Simulation summary

## Ga3Ag3S3Te2Se (P31m), on the lattice of In3Ga3S3Te2Se
rev-vdW-DF2 results
density of states within about 0.4 eV of the Fermi level: 0.488 states/eV per atom

## CaAl2Ge2 (C2/m)
r²SCAN+SOC results
density of states within about 0.4 eV of the Fermi level: 0.080 states/eV per atom

## BaCaZn2Ge2 (P-3m1), on the lattice of BaCaZn2Sn2
DFT-r2SCAN results
density of states within about 0.2 eV of the Fermi level: 0.073 states/eV per atom

## Sn2TiSrBa2O9 (P-3m1)
DFT-HSE06 results
theoretical band gap: 4.6 eV

## CdGeN2 (cadmium germanium nitride) (I-42d), +1.6% biaxial strain in the (001) plane
DD-r²SCANH results
theoretical smallest direct gap: 2.040 eV

## AlCdInSc (Pmmm)
WC results
remark: doubtful: it includes the strain energy of another functional's geometry
formation energy: -0.4 eV/atom

## Al5In (P4/mmm)
optB88-vdW results
volume: 19 Å³/atom

## AgSrSb (P-6m2)
DFT-PBEsol results
elastic constant C13: 15.94 GPa
elastic constant C33: 68.47 GPa
elastic constant C44: 18.05 GPa
Drude plasma energy (mean over directions): 1.986 eV
Drude plasma energy (in the basal plane): 2.180 eV
Drude plasma energy (along c): 1.523 eV

## C (Fd-3m), -1.2% uniaxial strain along [111]
DFT-PBEsol results
theoretical band gap: 4.0 eV
experiment: C (diamond, Fd-3m): band gap = 5.45 eV (undoped)

## NiCo2Ru2 (P2/m)
DFT-r2SCAN results
magnetic moment: 1.0 μB/atom

## La4Ba3O9 (R3)
DFT-PBEsol results
elastic constant C44: 23.87 GPa
highest zone-centre vibration of the computed cell: 589.7 cm⁻¹
Poisson's ratio (Hill average): 0.354
longitudinal speed of sound in a polycrystal: 4.786 km/s
transverse speed of sound in a polycrystal: 2.277 km/s
elastic Debye temperature: 284.5 K

## Tl2Se5 (I4/m)
DFT-PBEsol results
remark: doubtful
mean electronic relative permittivity: 15.48
long-wavelength refractive index (mean over directions): 3.935

## ScY3O6 (R-3), -1% uniaxial strain along [11-20]
DFT-HSE06 results
theoretical band gap: 6.2 eV

## ScBaGeF (P4/nmm), +2% biaxial strain in the (110) plane
DFT-r2SCAN results
remark: doubtful
mean electronic relative permittivity: 7.966
long-wavelength refractive index (mean over directions): 2.822

## IrVHf2O8 (Cmm2)
DFT-PBEsol results
shear modulus (Hill average): 92.62 GPa
Young's modulus (Hill average): 246.0 GPa
Poisson's ratio (Hill average): 0.328
longitudinal speed of sound in a polycrystal: 6.359 km/s
transverse speed of sound in a polycrystal: 3.219 km/s
elastic Debye temperature: 479.1 K

## In3BAsSb3 (Pm)
DFT-r2SCAN results
formation energy: 0.1 eV/atom

## Al2GaSb3 (P3m1), at 4 GPa
WC results
theoretical smallest direct gap: 0.697 eV

## SrCa5P3At3 (Cm)
r²SCAN+D3(BJ) results
remark: doubtful: it includes the strain energy of another functional's geometry
energy of mixing from Sr2PAt and Ca2PAt in the R-3m structure: 4.531 meV/atom

## IrNaCs2Cl6 (Fm-3m), +0.8% uniaxial strain along [110]
r²SCAN+D3(BJ) results
energy relative to the unstrained cell: 0.202 meV/atom
uniaxial stress, positive in tension: 0.298 GPa

## AuPd2Zr (I4/mmm)
DFT-HSE06 results
lowest optical phonon at the zone centre (negative if imaginary): 120.8 cm⁻¹

## SnGa2ZnN4 (I-42m)
DFT (LDA) results
hole mass (harmonic mean over directions): 0.254 m_e

## ordered Na0.5Li0.5AuF4 (C2/m), +2.4% biaxial strain in the (001) plane
DFT-PBEsol results
volume: 15 Å³/atom

## BeBa2N2 (I4/mmm), +1.5% uniaxial strain along [100]
DD-RSH-CAM+SOC results
theoretical band gap: 2.0 eV

## o-hafnium oxide (Pca2_1), +1% uniaxial strain along [100]
DFT-PBEsol results
energy relative to the unstrained cell: 1.085 meV/atom
uniaxial stress, positive in tension: 3.133 GPa

## orthorhombic BaSi2 (Pnma), -1.6% biaxial strain in the (010) plane
DFT-r2SCAN results
energy relative to the unstrained cell: 3.158 meV/atom
mean in-plane stress, positive in tension: -1.111 GPa

## ordered InP0.6As0.4 (I-4m2)
PET-OMat-S (machine-learned potential) results
bulk modulus: 53 GPa

## Ag3AuSc2 (P4mm)
DFT-HSE06 results
density of states within about 0.2 eV of the Fermi level: 0.301 states/eV per atom

## NiPt3Fe2 (C2/m)
DFT-HSE06 results
theoretical band gap: 0.0 eV

## Sc2AgLiTe4 (I-4)
vdW-DF3-opt1 results
theoretical smallest direct gap: 1.825 eV

## Al2WTi3 (P4/mmm)
vdW-DF3-opt2 results
formation energy: -0.3 eV/atom

## RbPBr6 (C2/m), -1.5% biaxial strain in the (001) plane
DFT-HSE06 results
lowest optical phonon at the zone centre (negative if imaginary): 25.90 cm⁻¹

## ordered Al0.75In0.25As (P-43m), at 3 GPa
r²SCAN0 results
theoretical band gap: 3.0 eV